Relaxed structures from a DFT study of Hf(MeCp)2Me(OMe) adsorbed on amorphous Al2O3 with 7.2 OH per nm²

They can include metastable forms and reference structures, such as a clean host or a free molecule. Learned potentials proposed many of the starting structures, and made any amorphous part.

A slab (Al72C14H48HfO123), relaxed in r2SCAN+rVV10 with the first 104 atoms held:
258
Lattice="14.9465 0 0 -0.4733 14.8365 0 0 0 36" pbc="T T F"
H 10.179 3.767 5
H 2.469 11.185 5
H 1.038 0.044 5.199
H 8.275 7.462 5.199
H 3.041 3.541 5.731
H 10.277 10.959 5.731
O 0.355 0.411 5.761
O 10.582 3.503 5.829
O 7.592 7.829 5.761
O 2.872 10.921 5.829
H 12.92 3.476 6.071
H 5.21 10.895 6.071
O 3.419 3.941 6.52
O 10.655 11.36 6.52
H 5.532 0.909 6.611
H 12.769 8.327 6.611
O 12.959 4.206 6.703
H 6.51 6.627 6.696
O 5.249 11.624 6.703
H 13.746 14.045 6.696
O 0.907 3.279 6.923
O 9.609 5.759 6.856
O 8.144 10.697 6.923
O 1.899 13.177 6.856
O 2.869 1.349 7.008
O 5.553 1.782 7.013
O 10.105 8.767 7.008
O 12.79 9.2 7.013
O 9.796 0.95 7.106
Al 0.861 1.464 7.097
Al 9.611 2.621 7.104
O 7.967 3.343 7.13
Al 11.228 4.802 7.081
O 2.086 8.368 7.106
Al 8.097 8.883 7.097
Al 1.901 10.039 7.104
O 0.257 10.761 7.13
Al 3.518 12.22 7.081
O 6.423 5.827 7.281
O 13.659 13.245 7.281
Al 8.091 5.105 7.485
Al 0.382 12.523 7.485
Al 4.02 2.601 7.626
O 11.853 6.381 7.639
Al 11.257 10.019 7.626
O 4.143 13.8 7.639
O 14.057 1.818 7.656
O 6.348 9.236 7.656
Al 2.06 4.405 7.78
Al 10.14 7.227 7.85
Al 9.296 11.824 7.78
Al 2.43 14.646 7.85
Al 14.329 3.701 7.858
Al 6.62 11.12 7.858
O 3.364 5.818 8.201
O 10.601 13.236 8.201
Al 6.812 2.434 8.336
O 10.482 3.667 8.326
Al 14.049 9.853 8.336
O 2.772 11.086 8.326
Al 10.332 0.011 8.432
O 1.192 0.202 8.424
Al 2.622 7.429 8.432
O 8.428 7.62 8.424
O 5.396 3.583 8.509
O 0.506 5.039 8.528
Al 5.085 5.312 8.5
O 12.633 11.001 8.509
O 7.743 12.458 8.528
Al 12.322 12.73 8.5
O 2.82 3.28 8.972
O 10.057 10.698 8.972
Al 12.64 7.015 9.114
Al 4.93 14.433 9.114
O 6.635 0.832 9.174
Al 13.199 1.683 9.16
O 8.344 5.219 9.245
O 13.872 8.251 9.174
Al 5.489 9.102 9.16
O 0.634 12.637 9.245
O 11.574 0.961 9.329
O 3.864 8.38 9.329
O 13.266 3.426 9.36
O 5.556 10.844 9.36
O 3.74 0.205 9.503
O 10.977 7.623 9.503
O 8.234 2.634 9.619
O 0.524 10.053 9.619
Al 7.493 6.851 9.739
O 1.411 7.275 9.674
Al -0.216 14.27 9.739
O 8.648 14.694 9.674
Al 9.451 3.925 9.782
Al 1.741 11.344 9.782
O 5.783 6.028 9.955
O 13.02 13.446 9.955
O 13.334 5.786 10.122
O 5.624 13.205 10.122
Al 0.323 5.853 10.183
Al 7.559 13.271 10.183
O 14.385 0.993 10.252
O 6.675 8.411 10.252
Al 7.978 1.094 10.604
Al 0.268 8.512 10.604
Al 2.668 3.556 10.643
Al 9.885 10.965 10.642
Al 12.511 4.328 10.7
Al 4.815 11.746 10.689
O 3.041 11.875 10.897
O 10.706 4.463 10.952
Al 2.948 0.414 11.085
Al 11.049 0.916 11.084
Al 10.17 7.821 11.086
Al 3.333 8.336 11.085
O 1.127 4.364 11.199
O 8.613 6.926 11.214
O 8.348 11.785 11.193
O 0.893 14.423 11.217
O 4.006 4.338 11.509
O 11.216 11.756 11.505
O 9.549 1.695 11.571
O 2.857 2.104 11.583
O 0.146 6.915 11.622
O 1.831 9.116 11.574
O 10.05 9.509 11.575
O 7.384 14.336 11.625
O 12.36 2.041 11.663
Al 5.181 5.749 11.686
O 4.647 9.455 11.664
Al 12.414 13.162 11.695
O 6.636 1.692 11.773
O 13.856 9.1 11.77
Al 13.95 1.232 11.892
Al 6.239 8.655 11.898
O 3.72 6.916 12.067
O 10.969 14.34 12.073
O 11.365 7.166 12.18
O 3.685 14.584 12.152
O 6.635 4.766 12.336
O 13.803 12.17 12.38
O 12.702 4.528 12.512
O 6.226 7.065 12.534
O 4.993 11.95 12.506
O 13.486 14.486 12.544
Al 7.812 6.286 12.716
Al 0.131 13.711 12.719
Al 5.418 0.776 12.774
Al 6.639 3.105 12.84
Al 10.838 4.874 12.806
Al 12.646 8.183 12.782
Al 13.849 10.506 12.844
Al 3.129 12.322 12.752
Al 0.682 3.824 12.88
Al 7.905 11.255 12.875
O 1.368 12.454 12.918
O 14.486 2.49 12.966
Al 3.653 3.4 13.042
O 6.763 9.924 12.968
Al 10.887 10.837 13.043
Al 9.48 2.053 13.313
O 9.108 5.163 13.344
Al 0.338 6.867 13.326
Al 1.768 9.469 13.318
H 0.979 11.623 13.324
Al 7.568 14.288 13.332
Al 4.826 10.212 13.447
O 5.055 2.438 13.505
Al 12.549 2.787 13.456
O 10.793 3.177 13.53
O 12.269 9.843 13.507
O 3.074 10.607 13.52
H 8.689 4.251 13.659
O 8.075 2.927 13.801
O 2.035 3.058 13.786
O 0.109 5.19 13.809
O 0.333 10.305 13.827
O 9.273 10.524 13.788
O 7.331 12.614 13.812
O 9.491 0.328 13.885
O 3.89 5.059 13.922
Al 3.491 6.972 13.939
O 13.621 7.203 13.919
O 8.555 7.455 13.933
O 1.78 7.745 13.881
O 11.138 12.488 13.922
Al 10.732 14.392 13.946
O 5.9 14.625 13.923
Al 13.162 5.425 14.099
Al 5.431 12.848 14.086
O 0.906 14.713 14.055
O 12.3 1.096 14.178
O 4.577 8.522 14.174
O 11.387 5.749 14.348
O 3.638 13.161 14.319
Al 1.503 1.556 14.629
Al 8.749 9.049 14.66
O 13.107 3.781 14.941
H 3.91 5.006 14.895
Al 9.858 6.508 14.869
O 5.378 11.209 14.946
H 11.167 12.421 14.892
H 12.678 0.975 15.058
H 4.893 8.407 15.079
H 0.812 11.804 15.199
Al 2.257 13.867 15.195
H 13.908 3.38 15.337
H 6.187 10.819 15.34
O 3.002 0.92 15.422
O 10.253 8.291 15.376
O 0.261 2.095 15.731
O 3.585 6.683 15.701
O 1.134 12.546 15.724
O 10.834 14.082 15.706
O 7.557 9.604 15.797
H 2.804 10.393 15.896
H 13.214 11.573 15.925
H 3.583 1.332 16.061
H 10.84 8.586 16.071
O 9.171 5.853 16.298
H 3.049 7.224 16.283
H 0.197 9.839 16.309
H 14.182 14.125 16.333
H 10.357 14.643 16.316
H 9.288 4.932 16.523
H 0.122 1.651 16.568
H 7.379 9.066 16.571
H 4.574 14.575 16.611
C 2.329 10.213 16.852
C 12.892 11.585 16.97
H 11.844 11.904 16.99
O 2.779 13.62 16.97
C 0.947 9.963 17.076
H 12.947 10.563 17.349
C 14.24 13.763 17.35
C 3.942 14.259 17.452
H 4.88 11.141 17.566
C 13.728 12.519 17.783
Hf 1.304 12.27 17.923
H 4.171 0.304 18.058
C 2.982 10.293 18.096
H 4.527 13.585 18.076
H 4.952 9.487 18.159
C 4.453 10.451 18.296
H 0.988 0.474 18.401
C -0.036 14.381 18.425
C 0.755 9.871 18.474
H -0.177 9.662 18.973
C 1.996 10.103 19.102
C 14.054 12.398 19.163
H 4.691 10.8 19.299
C -0.17 13.54 19.557
H 3.621 12.593 19.666
C 2.581 12.921 19.72
H 13.768 11.582 19.809
H 2.594 14.009 19.846
H 2.179 10.121 20.165
H 0.225 13.736 20.539
H 2.18 12.506 20.651
